Relaxed structures from a DFT study of an O vacancy near the interface of SiO2 on the polar faces of 4H-SiC (model 3)

They can include metastable forms and reference structures, such as a clean host or a free molecule. Learned potentials proposed many of the starting structures, and made any amorphous part.

A periodic cell (C91H8O61Si119, charge +2), relaxed in r2SCAN:
279
Lattice="11.0972 0 0 -0.4268 11.089 0 -0.2774 0.1456 26.3739" pbc="T T T"
C 3.263 7.499 0.546
C 8.02 0.797 0.649
C 7.121 3.774 0.647
C 4.101 4.506 0.564
C 0.027 0.056 0.73
C 5.018 1.536 0.678
C 1.955 2.174 0.721
C 10.121 3.014 0.711
C 1.144 5.221 0.722
C 6.299 6.718 0.733
C 5.497 9.658 0.651
C 9.286 5.971 0.766
C 0.322 8.177 0.769
C 8.5 8.987 0.792
C 2.409 10.43 0.809
Si 3.711 2.771 1.214
Si 2.855 5.753 1.237
Si 9.749 1.269 1.26
Si 6.728 2.041 1.286
Si 0.704 3.509 1.328
Si 8.829 4.25 1.298
Si 5.832 4.991 1.272
Si -0.122 6.46 1.349
Si 8.013 7.21 1.319
Si 4.998 7.953 1.27
Si 7.16 10.195 1.345
Si 4.187 10.897 1.268
Si 2.014 8.658 1.352
Si 10.211 9.449 1.391
Si 1.593 0.545 1.615
C 3.715 2.764 3.147
C 9.724 1.276 3.188
C 6.721 2.024 3.182
C 0.744 3.497 3.215
C 8.849 4.237 3.198
C 5.85 4.982 3.171
C 2.879 5.735 3.157
C -0.103 6.46 3.234
C 8.01 7.217 3.211
C 5.003 7.944 3.176
C 2.035 8.672 3.24
C 7.161 10.164 3.223
C 4.164 10.892 3.185
C 10.172 9.426 3.269
C 1.608 0.544 3.4
Si 6.295 0.301 3.836
Si 8.43 2.511 3.826
Si 5.431 3.26 3.806
Si 2.455 4.008 3.818
Si 7.566 5.477 3.822
Si 4.577 6.22 3.815
Si 6.714 8.434 3.834
Si 3.739 9.172 3.848
Si 3.34 1.052 3.875
Si 0.3 1.795 3.902
Si 10.554 4.74 3.85
Si 1.605 6.946 3.858
Si 9.716 7.697 3.869
Si 0.759 9.885 3.94
Si 8.869 10.653 3.864
C 6.301 0.29 5.733
C 8.437 2.508 5.728
C 5.441 3.253 5.71
C 2.463 3.998 5.725
C 10.574 4.735 5.746
C 7.577 5.472 5.723
C 4.587 6.214 5.718
C 6.721 8.424 5.733
C 3.74 9.17 5.747
C 3.329 1.042 5.765
C 0.321 1.784 5.782
C 1.612 6.949 5.754
C 9.72 7.691 5.762
C 0.762 9.897 5.814
C 8.869 10.643 5.759
Si 6.724 2.016 6.348
Si 5.867 4.979 6.346
Si 1.615 0.548 6.409
Si 9.715 1.279 6.385
Si 3.743 2.768 6.37
Si 0.762 3.509 6.387
Si 8.865 4.238 6.354
Si 2.892 5.716 6.374
Si -0.091 6.461 6.388
Si 8.008 7.196 6.366
Si 5.016 7.931 6.369
Si 2.046 8.664 6.411
Si 10.146 9.41 6.415
Si 7.157 10.143 6.37
Si 4.173 10.888 6.382
C 6.723 2.012 8.232
C 8.876 4.242 8.237
C 5.865 4.979 8.236
C 1.61 0.547 8.305
C 9.722 1.272 8.263
C 3.736 2.765 8.255
C 0.768 3.505 8.278
C 2.888 5.718 8.268
C -0.085 6.469 8.28
C 8.017 7.197 8.252
C 5.013 7.927 8.261
C 2.04 8.669 8.302
C 10.15 9.414 8.308
C 7.16 10.132 8.26
C 4.165 10.885 8.267
Si 7.162 3.744 8.842
Si 8.015 0.772 8.872
Si 5.009 1.525 8.885
Si 2.049 2.271 8.938
Si 10.154 2.994 8.885
Si 4.159 4.476 8.901
Si 1.188 5.229 8.924
Si 9.306 5.972 8.889
Si 6.314 6.704 8.878
Si 3.313 7.429 8.935
Si 8.451 8.907 8.933
Si 5.449 9.648 8.896
Si 2.465 10.392 8.934
Si 10.572 11.137 8.95
Si 0.338 8.188 8.959
C 8.01 0.761 10.742
C 7.167 3.747 10.704
C 4.998 1.525 10.77
C 10.155 2.983 10.763
C 4.15 4.474 10.796
C 1.181 5.231 10.821
C 9.323 5.976 10.772
C 6.322 6.708 10.756
C 3.303 7.424 10.845
C 8.465 8.897 10.847
C 5.446 9.644 10.781
C 2.461 10.397 10.831
C 2.052 2.274 10.85
C 0.344 8.203 10.879
C -0.529 11.145 10.863
Si 6.725 2.018 11.302
Si 8.882 4.243 11.328
Si 5.877 4.979 11.326
Si 0.744 3.508 11.439
Si 5.025 7.916 11.413
Si 7.158 10.133 11.406
Si 4.172 10.887 11.425
Si 1.616 0.549 11.489
Si 9.671 1.288 11.451
Si 3.765 2.766 11.509
Si 2.875 5.692 11.498
Si -0.083 6.472 11.482
Si 8.026 7.153 11.457
Si 2.054 8.691 11.526
Si 10.158 9.431 11.551
C 6.728 1.991 13.108
C 8.919 4.246 13.146
C 5.867 4.977 13.139
C 0.72 3.504 13.313
C 5.039 7.877 13.282
C 7.154 10.103 13.274
C 4.199 10.875 13.307
C 1.625 0.573 13.38
C 9.625 1.291 13.367
C 2.875 5.66 13.447
C -0.053 6.478 13.391
C 8.04 7.101 13.38
C 3.806 2.76 13.501
C 2.094 8.711 13.46
C 10.173 9.452 13.514
Si 6.333 0.328 13.793
Si 0.249 1.784 13.883
Si 8.29 2.653 13.886
Si 5.659 3.296 13.925
Si 10.526 4.754 13.912
Si 7.544 5.26 13.908
Si 4.64 6.137 13.882
Si 6.751 8.35 13.868
Si 3.374 1 14.023
Si 9.726 7.675 14.048
Si 3.866 9.155 14.004
Si 8.789 10.655 14.027
Si 2.394 3.902 14.085
Si 1.659 6.981 14.054
Si 0.83 9.982 14.155
C 7.176 3.73 15.13
O 6.457 0.555 15.401
O 0.088 1.843 15.489
O 10.233 4.827 15.532
O 4.867 5.961 15.484
H 9.711 7.628 15.528
O 6.724 8.265 15.489
O 3.454 0.772 15.646
O 4.239 9.147 15.636
O 2.043 3.617 15.706
O 1.771 7.149 15.683
O 8.468 10.678 15.652
O 1.068 10.199 15.803
H 7.186 3.728 16.215
Si 5.578 8.758 16.526
Si 7.126 11.124 16.473
Si 1.007 2.623 16.564
Si 2.454 0.097 16.778
Si 10.518 4.872 17.128
Si 4.739 6.063 17.086
Si 1.88 6.722 17.243
O 6.32 9.973 17.303
O 7.926 1.263 17.428
O 1.717 1.44 17.385
O -0.028 3.402 17.532
O 0.628 5.816 17.546
O 3.211 5.867 17.509
O 5.231 7.548 17.528
O 5.589 4.895 17.767
O 9.312 5.526 17.987
O 1.837 7.882 18.363
Si 7.628 1.724 18.929
O 7.109 3.25 19.014
Si 2.546 10.622 19.137
Si 5.774 4.149 19.188
O 10.485 7.706 19.315
Si 9.594 6.336 19.396
O 4.499 3.224 19.544
O 6.511 0.763 19.613
Si 0.878 8.291 19.627
O 3.818 9.671 19.609
O 1.145 9.903 19.656
O 9.015 1.594 19.751
O 3.107 0.984 19.902
O 8.145 6.769 19.944
O 10.368 5.247 20.331
O 5.987 5.268 20.332
O 5.82 7.923 20.405
Si 3.838 2.231 20.653
Si 6.745 6.64 20.732
Si 4.694 9.013 20.829
O 1.264 7.715 21.107
Si 6.24 0.66 21.219
Si 9.04 1.699 21.356
O 5.006 1.624 21.606
O 2.891 3.114 21.626
O 5.47 10.219 21.602
O 9.391 3.204 21.779
Si 10.316 4.524 21.773
O 7.585 1.226 21.936
O 3.708 8.252 21.859
O 10.123 0.686 21.992
O 2.749 5.773 22.003
Si 2.414 7.353 22.191
O 7.098 6.516 22.319
O 0.667 4.186 22.379
Si 2.271 4.309 22.517
O 9.592 5.556 22.765
O 8.738 9.65 23.237
Si 8.212 6.048 23.384
Si 9.498 11.07 23.415
O 2.028 7.639 23.787
O 2.686 4.227 24.111
O -0.127 11.022 24.096
O 8.669 7.293 24.299
Si 8.063 8.755 24.4
O 9.041 0.829 24.466
O 7.663 4.991 24.455
O 6.457 8.645 24.518
O 7.191 2.464 24.639
O 5.233 4.072 24.596
O 3.962 9.128 24.649
O 5.949 11.136 24.646
O 4.08 6.41 24.723
Si 3.886 4.822 25.042
Si 3.169 7.742 24.978
Si 7.595 1.012 25.158
Si 6.733 3.895 25.155
Si 5.381 9.699 25.157
Si 0.798 0.395 25.54
O 1.377 1.968 25.705
O 8.553 9.443 25.78
O 1.758 10.596 25.782
H 4.749 1.663 25.953
H 9.879 3.182 25.986
H 0.808 5.354 25.997
H 9.039 6.136 26.05
H 6.046 6.863 26.011
H 0.036 8.332 26.044

A periodic cell (C91H8O61Si119, charge +1, net moment 1 μB), relaxed in r2SCAN:
279
Lattice="11.0972 0 0 -0.4268 11.089 0 -0.2774 0.1456 26.3739" pbc="T T T"
C 4.12 4.503 0.605
C 3.272 7.49 0.585
C 0.039 0.054 0.746
C 8.032 0.792 0.666
C 5.028 1.528 0.697
C 10.129 3.013 0.725
C 7.131 3.768 0.669
C 1.154 5.222 0.743
C 5.508 9.649 0.673
C 1.96 2.186 0.751
C 9.296 5.968 0.786
C 6.312 6.712 0.756
C 0.332 8.174 0.79
C 8.51 8.986 0.818
C 2.415 10.412 0.841
Si 3.716 2.755 1.231
Si 9.772 1.264 1.27
Si 6.737 2.03 1.304
Si 0.726 3.498 1.332
Si 8.847 4.243 1.313
Si 5.849 4.984 1.301
Si 2.864 5.744 1.263
Si 8.029 7.205 1.338
Si 5.012 7.944 1.295
Si 4.189 10.886 1.279
Si -0.106 6.456 1.363
Si 2.028 8.659 1.372
Si 10.23 9.447 1.403
Si 7.174 10.187 1.364
Si 1.625 0.545 1.618
C 9.731 1.273 3.2
C 6.729 2.019 3.197
C 3.725 2.759 3.165
C 0.749 3.495 3.229
C 8.856 4.233 3.212
C 5.861 4.977 3.194
C 2.886 5.728 3.179
C 8.018 7.213 3.228
C 5.011 7.938 3.196
C 7.167 10.161 3.239
C 4.171 10.885 3.198
C -0.096 6.455 3.25
C 2.041 8.662 3.262
C 10.179 9.422 3.283
C 1.616 0.54 3.41
Si 6.304 0.295 3.845
Si 8.441 2.505 3.833
Si 5.44 3.252 3.817
Si 2.461 3.997 3.825
Si 7.579 5.471 3.834
Si 4.586 6.212 3.829
Si 6.726 8.429 3.844
Si 3.347 1.044 3.882
Si 0.313 1.789 3.904
Si 10.567 4.731 3.856
Si 1.612 6.939 3.868
Si 9.728 7.691 3.875
Si 3.746 9.165 3.857
Si 0.77 9.882 3.942
Si 8.882 10.649 3.869
C 6.306 0.287 5.744
C 8.441 2.504 5.739
C 5.448 3.247 5.724
C 2.467 3.991 5.737
C 7.583 5.466 5.736
C 4.592 6.208 5.732
C 6.727 8.421 5.745
C 3.334 1.037 5.774
C 0.325 1.779 5.789
C 10.576 4.73 5.757
C 1.616 6.941 5.766
C 9.725 7.686 5.772
C 3.746 9.165 5.758
C 0.766 9.893 5.82
C 8.874 10.64 5.768
Si 5.872 4.975 6.349
Si 1.616 0.544 6.403
Si 9.717 1.277 6.384
Si 6.73 2.013 6.353
Si 3.747 2.764 6.37
Si 0.762 3.505 6.385
Si 8.869 4.233 6.359
Si 2.893 5.711 6.375
Si -0.09 6.454 6.388
Si 8.012 7.191 6.366
Si 5.02 7.928 6.37
Si 2.047 8.659 6.406
Si 10.148 9.406 6.409
Si 7.162 10.142 6.371
Si 4.178 10.886 6.382
C 6.73 2.006 8.246
C 8.879 4.233 8.25
C 5.87 4.972 8.244
C 1.613 0.541 8.306
C 9.723 1.27 8.268
C 3.742 2.759 8.26
C 0.769 3.5 8.284
C 2.89 5.71 8.275
C -0.083 6.459 8.287
C 8.019 7.189 8.257
C 5.018 7.922 8.267
C 2.043 8.66 8.3
C 10.151 9.406 8.306
C 7.164 10.132 8.268
C 4.173 10.88 8.271
Si 7.163 3.74 8.843
Si 8.02 0.771 8.875
Si 5.013 1.523 8.879
Si 2.049 2.27 8.92
Si 10.156 2.99 8.884
Si 4.162 4.476 8.891
Si 1.188 5.223 8.919
Si 9.305 5.966 8.884
Si 6.314 6.699 8.873
Si 3.315 7.425 8.922
Si 0.337 8.182 8.941
Si 8.447 8.901 8.917
Si 5.454 9.645 8.889
Si 2.47 10.385 8.911
Si 10.566 11.133 8.927
C 7.169 3.741 10.714
C 8.021 0.76 10.764
C 5.006 1.52 10.774
C 2.053 2.269 10.843
C 10.161 2.979 10.78
C 4.153 4.473 10.794
C 1.183 5.22 10.833
C 9.322 5.967 10.775
C 6.321 6.699 10.758
C 3.308 7.416 10.841
C 8.454 8.887 10.835
C 5.453 9.637 10.782
C 2.471 10.382 10.81
C -0.538 11.135 10.846
C 0.343 8.193 10.868
Si 6.734 2.01 11.302
Si 8.885 4.234 11.321
Si 5.881 4.971 11.32
Si 1.618 0.526 11.409
Si 0.752 3.496 11.434
Si 8.026 7.143 11.439
Si 5.031 7.907 11.402
Si 7.165 10.124 11.398
Si 4.183 10.873 11.398
Si 9.689 1.282 11.451
Si 3.77 2.766 11.472
Si 2.882 5.688 11.479
Si -0.082 6.463 11.463
Si 2.059 8.675 11.487
Si 10.143 9.414 11.498
C 6.735 1.988 13.118
C 8.913 4.243 13.148
C 5.861 4.975 13.143
C 1.624 0.53 13.285
C 5.034 7.878 13.283
C 7.152 10.105 13.279
C 4.204 10.867 13.296
C 9.659 1.299 13.446
C 0.73 3.495 13.363
C 2.878 5.672 13.446
C -0.057 6.472 13.383
C 8.028 7.097 13.374
C 2.089 8.697 13.441
C 3.799 2.767 13.479
C 10.137 9.432 13.457
Si 6.337 0.324 13.791
Si 0.318 1.748 13.828
Si 3.37 0.997 13.888
Si 8.294 2.655 13.896
Si 5.665 3.292 13.915
Si 10.513 4.758 13.893
Si 7.542 5.26 13.895
Si 4.644 6.137 13.88
Si 6.748 8.345 13.859
Si 1.649 6.974 14.043
Si 9.713 7.661 14.016
Si 3.862 9.149 13.995
Si 0.774 9.923 14.003
Si 8.783 10.641 14.026
Si 2.424 3.933 14.065
C 7.175 3.73 15.135
O 6.44 0.54 15.41
O 3.261 0.815 15.533
O 0.612 1.619 15.525
O 10.204 4.854 15.522
O 4.84 5.946 15.495
H 9.713 7.649 15.501
O 6.72 8.258 15.486
O 4.228 9.135 15.633
O 1.733 7.165 15.683
O 0.837 10.173 15.706
O 8.468 10.679 15.664
O 2.098 3.744 15.751
Si 1.86 0.481 16.232
H 7.173 3.734 16.221
Si 5.568 8.742 16.517
Si 7.11 11.106 16.48
Si 1.143 2.781 16.657
Si 10.48 4.922 17.106
Si 4.718 6.056 17.095
Si 1.852 6.76 17.245
O 6.307 9.952 17.308
O 7.906 1.222 17.47
O 1.789 1.52 17.507
O -0.091 3.402 17.452
O 3.185 5.917 17.533
O 5.243 7.531 17.532
O 0.632 5.795 17.551
O 5.506 4.851 17.796
O 9.302 5.544 18.011
O 1.777 7.916 18.371
Si 7.604 1.689 18.971
O 7.055 3.209 19.024
Si 5.729 4.116 19.219
O 10.485 7.674 19.404
Si 2.533 10.622 19.444
Si 9.596 6.302 19.453
O 4.468 3.185 19.632
O 6.513 0.72 19.688
Si 0.878 8.262 19.698
O 9.004 1.604 19.779
O 3.794 9.656 19.848
O 1.102 9.885 19.796
O 8.147 6.712 20.007
O 3.031 0.988 20.166
O 5.963 5.248 20.343
O 10.393 5.188 20.335
O 5.843 7.904 20.482
Si 3.857 2.238 20.81
Si 6.741 6.594 20.79
Si 4.742 8.976 20.997
O 1.335 7.679 21.146
Si 6.276 0.637 21.305
Si 9.067 1.687 21.391
O 5.051 1.608 21.701
O 5.536 10.196 21.721
O 2.933 3.12 21.78
O 9.421 3.19 21.815
Si 10.336 4.513 21.809
O 10.141 0.658 22.004
O 7.618 1.23 21.982
O 3.772 8.194 22.009
O 2.767 5.754 22.084
Si 2.441 7.328 22.289
O 0.678 4.188 22.435
O 7.073 6.441 22.369
Si 2.277 4.314 22.639
O 9.596 5.583 22.741
O 8.741 9.643 23.256
Si 8.222 6.021 23.422
Si 9.507 11.06 23.448
O 2.008 7.634 23.854
O -0.12 11.02 24.115
O 2.676 4.241 24.219
O 8.662 7.284 24.309
Si 8.059 8.75 24.424
O 9.034 0.842 24.461
O 7.733 4.927 24.475
O 6.452 8.627 24.52
O 5.257 4.125 24.607
O 7.143 2.438 24.656
O 3.961 9.125 24.68
O 5.963 11.112 24.66
O 4.075 6.423 24.751
Si 3.165 7.749 25.048
Si 3.909 4.842 25.113
Si 7.596 1 25.186
Si 6.743 3.882 25.189
Si 5.386 9.684 25.19
Si 0.828 0.392 25.564
O 1.37 1.966 25.703
O 8.545 9.444 25.793
O 1.749 10.544 25.789
H 4.756 1.655 25.971
H 9.887 3.18 26
H 0.825 5.36 26.018
H 6.054 6.855 26.035
H 9.054 6.129 26.071
H 0.056 8.331 26.066

A periodic cell (C91H8O61Si119, charge +2), relaxed in r2SCAN:
279
Lattice="11.0972 0 0 -0.4268 11.089 0 -0.2774 0.1456 26.3739" pbc="T T T"
C 4.124 4.515 0.612
C 3.271 7.5 0.591
C 0.037 0.06 0.739
C 8.03 0.799 0.663
C 5.028 1.534 0.692
C 1.96 2.193 0.744
C 10.129 3.019 0.72
C 7.13 3.774 0.666
C 1.154 5.229 0.74
C 5.51 9.655 0.67
C 9.297 5.974 0.782
C 6.312 6.718 0.752
C 0.332 8.179 0.787
C 8.509 8.994 0.815
C 2.414 10.417 0.834
Si 3.716 2.76 1.231
Si 9.772 1.271 1.268
Si 6.735 2.036 1.304
Si 0.726 3.504 1.328
Si 8.848 4.248 1.311
Si 5.852 4.993 1.306
Si 2.861 5.75 1.269
Si 8.03 7.211 1.335
Si 5.015 7.95 1.298
Si 4.187 10.893 1.276
Si -0.106 6.462 1.362
Si 2.024 8.668 1.376
Si 10.23 9.452 1.401
Si 7.175 10.194 1.365
Si 1.625 0.553 1.614
C 9.731 1.277 3.194
C 6.728 2.024 3.193
C 3.724 2.763 3.16
C 0.749 3.499 3.223
C 8.855 4.237 3.208
C 5.862 4.982 3.193
C 2.885 5.733 3.178
C -0.097 6.459 3.247
C 8.018 7.217 3.223
C 5.011 7.942 3.194
C 7.166 10.165 3.236
C 4.17 10.889 3.193
C 2.04 8.667 3.26
C 10.178 9.426 3.279
C 1.616 0.544 3.404
Si 6.303 0.299 3.841
Si 8.441 2.509 3.829
Si 5.439 3.256 3.814
Si 2.459 4 3.822
Si 7.58 5.475 3.831
Si 4.586 6.216 3.828
Si 6.726 8.432 3.842
Si 3.346 1.048 3.878
Si 0.312 1.793 3.899
Si 10.566 4.734 3.852
Si 1.61 6.943 3.867
Si 9.728 7.695 3.872
Si 3.745 9.169 3.855
Si 0.768 9.886 3.939
Si 8.881 10.653 3.866
C 6.305 0.289 5.739
C 8.44 2.506 5.733
C 5.447 3.249 5.72
C 2.466 3.992 5.732
C 7.583 5.468 5.732
C 4.591 6.21 5.729
C 6.726 8.422 5.74
C 3.334 1.038 5.769
C 0.324 1.781 5.784
C 10.576 4.731 5.752
C 1.615 6.943 5.762
C 9.724 7.687 5.767
C 3.745 9.167 5.754
C 0.765 9.894 5.815
C 8.873 10.642 5.762
Si 6.729 2.015 6.347
Si 5.871 4.976 6.345
Si 1.615 0.546 6.396
Si 9.716 1.278 6.377
Si 3.747 2.765 6.364
Si 0.762 3.506 6.379
Si 8.868 4.234 6.353
Si 2.892 5.712 6.37
Si -0.091 6.455 6.382
Si 8.012 7.191 6.361
Si 5.02 7.929 6.365
Si 2.046 8.661 6.4
Si 10.147 9.407 6.403
Si 7.161 10.143 6.364
Si 4.178 10.887 6.375
C 6.729 2.005 8.24
C 8.879 4.232 8.245
C 5.87 4.971 8.239
C 1.611 0.54 8.299
C 9.722 1.27 8.262
C 3.741 2.758 8.255
C 0.768 3.499 8.278
C 2.889 5.708 8.27
C -0.084 6.458 8.281
C 8.018 7.187 8.251
C 5.017 7.92 8.261
C 2.042 8.659 8.295
C 10.149 9.404 8.3
C 7.163 10.131 8.26
C 4.172 10.879 8.264
Si 7.163 3.739 8.838
Si 8.018 0.77 8.866
Si 5.013 1.522 8.87
Si 2.048 2.269 8.91
Si 10.155 2.989 8.877
Si 4.161 4.474 8.883
Si 1.187 5.222 8.909
Si 9.304 5.964 8.877
Si 6.313 6.697 8.865
Si 3.315 7.423 8.913
Si 0.336 8.179 8.931
Si 8.444 8.899 8.907
Si 5.453 9.643 8.879
Si 2.468 10.384 8.901
Si 10.564 11.132 8.916
C 7.169 3.738 10.711
C 8.019 0.756 10.756
C 5.006 1.515 10.767
C 2.052 2.265 10.836
C 10.161 2.976 10.776
C 4.153 4.47 10.788
C 1.183 5.218 10.826
C 9.321 5.963 10.771
C 6.319 6.695 10.753
C 3.308 7.412 10.833
C 8.45 8.883 10.825
C 5.452 9.633 10.774
C 2.469 10.379 10.802
C -0.541 11.131 10.836
C 0.341 8.188 10.861
Si 6.734 2.007 11.293
Si 8.885 4.23 11.317
Si 5.88 4.967 11.313
Si 1.614 0.522 11.393
Si 9.686 1.277 11.435
Si 0.754 3.494 11.42
Si 8.024 7.138 11.428
Si 5.03 7.903 11.392
Si 7.162 10.12 11.386
Si 4.183 10.868 11.383
Si 3.771 2.761 11.458
Si 2.882 5.683 11.467
Si -0.084 6.458 11.454
Si 2.058 8.67 11.47
Si 10.137 9.408 11.48
C 6.734 1.982 13.112
C 8.916 4.238 13.149
C 5.86 4.97 13.14
C 1.615 0.524 13.278
C 5.032 7.872 13.278
C 7.149 10.099 13.271
C 4.204 10.858 13.284
C 9.654 1.293 13.435
C 0.736 3.492 13.355
C 2.877 5.663 13.443
C -0.059 6.464 13.383
C 8.025 7.09 13.366
C 2.087 8.689 13.427
C 10.127 9.421 13.439
C 3.801 2.758 13.469
Si 6.335 0.318 13.779
Si 0.306 1.753 13.795
Si 6.748 8.339 13.847
Si 3.372 0.988 13.86
Si 8.292 2.649 13.889
Si 5.664 3.285 13.907
Si 10.519 4.747 13.89
Si 7.541 5.255 13.889
Si 4.643 6.132 13.871
Si 1.649 6.967 14.026
Si 9.708 7.653 14.006
Si 3.859 9.142 13.983
Si 0.761 9.902 13.967
Si 8.78 10.634 14.012
Si 2.433 3.921 14.056
C 7.174 3.723 15.131
O 6.432 0.528 15.404
O 3.24 0.788 15.506
O 0.589 1.633 15.512
O 10.248 4.804 15.535
O 4.824 5.944 15.495
H 9.71 7.643 15.492
O 6.722 8.25 15.478
O 4.221 9.125 15.63
O 1.741 7.169 15.673
O 0.802 10.147 15.68
O 8.467 10.672 15.656
O 2.132 3.709 15.762
Si 1.791 0.489 16.108
H 7.174 3.724 16.217
Si 5.569 8.732 16.499
Si 7.106 11.091 16.464
Si 1.184 2.753 16.673
Si 10.518 4.901 17.113
Si 4.711 6.057 17.088
Si 1.856 6.776 17.226
O 6.299 9.942 17.303
O 7.898 1.2 17.471
O 1.787 1.415 17.474
O -0.003 3.407 17.508
O 5.244 7.528 17.532
O 0.621 5.843 17.568
O 3.18 5.937 17.555
O 5.484 4.84 17.796
O 9.321 5.492 18.023
O 1.783 7.961 18.354
Si 7.603 1.669 18.966
O 7.046 3.187 19.023
Si 5.737 4.112 19.207
Si 9.604 6.268 19.448
O 10.485 7.661 19.41
O 6.507 0.705 19.703
O 4.477 3.173 19.657
Si 0.874 8.223 19.675
O 8.999 1.588 19.78
O 1.063 9.911 19.769
O 8.155 6.691 19.991
O 3.755 9.714 20.001
Si 2.458 10.606 20
O 2.948 1.06 20.23
O 5.965 5.236 20.34
O 10.428 5.198 20.354
O 5.853 7.888 20.476
Si 6.761 6.569 20.787
Si 3.887 2.301 20.877
O 1.389 7.771 21.141
Si 4.81 8.94 21.089
Si 6.303 0.627 21.321
Si 9.071 1.694 21.391
O 5.019 1.53 21.716
O 2.966 3.153 21.844
O 9.41 3.202 21.797
Si 10.337 4.514 21.824
O 5.596 10.179 21.753
O 10.141 0.663 22.003
O 7.616 1.262 21.99
O 2.709 5.765 22.085
O 3.801 8.171 22.052
Si 2.439 7.337 22.326
O 7.085 6.435 22.361
O 0.67 4.15 22.452
Si 2.253 4.333 22.692
O 9.607 5.592 22.747
O 8.732 9.656 23.25
Si 8.228 6.023 23.433
Si 9.501 11.07 23.458
O 1.993 7.667 23.866
O -0.12 11.03 24.107
O 2.659 4.27 24.255
O 8.659 7.297 24.3
Si 8.049 8.761 24.422
O 9.025 0.864 24.451
O 7.738 4.919 24.466
O 6.441 8.632 24.5
O 7.116 2.441 24.649
O 5.253 4.155 24.598
O 5.964 11.114 24.649
O 4.056 6.443 24.739
O 3.957 9.14 24.675
Si 3.913 4.865 25.136
Si 3.16 7.771 25.072
Si 7.587 1.01 25.19
Si 6.735 3.887 25.192
Si 5.387 9.691 25.195
Si 0.827 0.396 25.566
O 1.373 1.969 25.694
O 8.532 9.458 25.785
O 1.746 10.544 25.78
H 4.756 1.661 25.967
H 9.887 3.186 25.995
H 0.826 5.369 26.015
H 6.053 6.861 26.031
H 9.061 6.134 26.067
H 0.056 8.336 26.063
